1. SbSO (space group I4/mmm, #139), -1% axial strain in the [110] direction: DFT (PBEsol) average DOS within approximately ±0.2 eV of the Fermi level 0.094 states/eV per atom, energy difference ΔE with respect to the unstrained lattice 1.013 meV/atom, applied uniaxial stress (σ > 0 for tension) -1.974 GPa
2. Si4Ge3Sn (space group Cm, #8), (001) biaxial strain, ε = -3%: r2SCAN meta-GGA average DOS within approximately ±0.2 eV of the Fermi level 0.024 states/eV per atom, energy difference ΔE with respect to the unstrained lattice 19.12 meV/atom, average in-plane normal stress (+ tensile, − compressive) -4.507 GPa